First-principles data

According to Boltzmann equation in the hybrid HSE06, ordered Cs₀.₅Rb₀.₅Bi (space group P2₁/c) (temperature: 300) has an orientation-averaged phonon thermal conductivity at 300 K calculated with the HSE06 hybrid functional of 0.25 W/m·K, a LTC in the most thermally resistive direction at 300 K from the phonon Boltzmann equation at the HSE06 level of 0.21 W/m·K, a HSE06 Boltzmann-transport lattice thermal conductivity anisotropy (highest/lowest direction) at 300 K of 1.57, a mean relative phonon linewidth at 300 K (BTE, HSE06) of 5.12 % and a wave-like tunneling fraction of κL at 300 K from the Boltzmann transport equation with HSE06 of 23.33 %.
According to Boltzmann equation in the hybrid HSE06, MgGaAlSiN₄ (space group I4̄) (temperature: 300) has an orientation-averaged phonon thermal conductivity at 300 K calculated with the HSE06 hybrid functional of 70.5 W/m·K, a LTC in the most thermally resistive direction at 300 K from the phonon Boltzmann equation at the HSE06 level of 68.19 W/m·K, a HSE06 Boltzmann-transport lattice thermal conductivity anisotropy (highest/lowest direction) at 300 K of 1.05, a mean relative phonon linewidth at 300 K (BTE, HSE06) of 0.32 % and a wave-like tunneling fraction of κL at 300 K from the Boltzmann transport equation with HSE06 of 0.13 %.
At the Boltzmann equation in the hybrid HSE06 level, zinc-blende GaAs (space group F-43m) (temperature: 300) shows an orientation-averaged phonon thermal conductivity at 300 K calculated with the HSE06 hybrid functional of 45.1 W/m·K, a LTC in the most thermally resistive direction at 300 K from the phonon Boltzmann equation at the HSE06 level of 45.07 W/m·K, a HSE06 Boltzmann-transport lattice thermal conductivity anisotropy (highest/lowest direction) at 300 K of 1.00, a mean relative phonon linewidth at 300 K (BTE, HSE06) of 0.48 % and a wave-like tunneling fraction of κL at 300 K from the Boltzmann transport equation with HSE06 of 0.29 %. In the lab, it shows a thermal conductivity of 0.46 W/(cm K) (high resistivity).
According to Boltzmann equation in the hybrid HSE06, Al₅Rh(BO₃)₆ (space group P3̄) (temperature: 300) has an orientation-averaged phonon thermal conductivity at 300 K calculated with the HSE06 hybrid functional of 28.0 W/m·K, a LTC in the most thermally resistive direction at 300 K from the phonon Boltzmann equation at the HSE06 level of 22.05 W/m·K, a HSE06 Boltzmann-transport lattice thermal conductivity anisotropy (highest/lowest direction) at 300 K of 1.41 and a mean relative phonon linewidth at 300 K (BTE, HSE06) of 0.57 %.